With r2SCAN+rVV10, we obtain for Ca2PI in R-3m a formation energy per atom of -1.6 eV atom⁻¹.